[DFT (PBE)] rhombohedral ScGaAl2O6 (space group R3, no. 146), +4.5% biaxial strain in the (0001) plane: lattice constant a = 5.226 Å, lattice constant c = 13.30 Å, density = 4.192 g/cm³, mean distance to the nearest neighbour = 1.974 Å, shortest distance from Ga to its first shell of neighbours = 1.992 Å, longest distance from Ga to its first shell of neighbours = 2.196 Å
[rev-vdW-DF2] rock-salt PbSe, +2% uniaxial strain along [110]: density = 8.039 g/cm³, mean distance to the nearest neighbour = 3.082 Å, shortest distance from Pb to its first shell of neighbours = 3.082 Å, longest distance from Pb to its first shell of neighbours = 3.097 Å, mean transverse strain = -0.636 % [observed: unstrained PbSe (clausthalite, Fm-3m): density 8.284 g/cm³ (single crystal)]